Computed values

Formula & Symmetry & System & Method & Remark & Result \\
\hline
tetragonal BaPdNiAs$_{2}$ & I$\bar{4}$m2 & - & RPBE & - & density of states within about 0.2 eV of the Fermi level 0.760 states/eV per atom \\
Ir & - & - & GGA-PBE & - & density of states within about 0.2 eV of the Fermi level 0.949 states/eV per atom; mean Fermi velocity 7.653 10⁵ m/s \\
orthorhombic TiSi & Cmmm & - & GGA-PBEsol & - & density of states within about 0.2 eV of the Fermi level 0.541 states/eV per atom \\
orthorhombic PtNiGe$_{2}$ & Pmc2$_{1}$ & +2.4% strain along [010], no Poisson relaxation & GGA-PBEsol & - & density of states within about 0.2 eV of the Fermi level 0.305 states/eV per atom; energy relative to the unstrained cell 5.358 meV/atom; uniaxial stress, positive in tension 4.889 GPa \\
rhombohedral ordered Ga$_{0.6}$In$_{0.4}$Sb & R3m & - & GGA-PBE & doubtful & density of states within about 0.2 eV of the Fermi level 0.026 states/eV per atom \\
TaWC2 & P4/mmm & -1.5% biaxial strain in the (001) plane & GGA-PBEsol & - & density of states within about 0.2 eV of the Fermi level 0.385 states/eV per atom; mean Fermi velocity 8.482 10⁵ m/s; mean in-plane stress, positive in tension -15.66 GPa \\
tetragonal NiGaZn$_{2}$ & P4/mmm & - & GGA-PBE & - & density of states within about 0.2 eV of the Fermi level 0.339 states/eV per atom; mean Fermi velocity 7.983 10⁵ m/s \\
Fe4CdB4Pb & Cmmm & at 16 GPa & GGA-PBEsol & - & density of states within about 0.2 eV of the Fermi level 0.566 states/eV per atom; spin polarisation near the Fermi level -5.97 %; largest spin moment on one atom 0.968 μB \\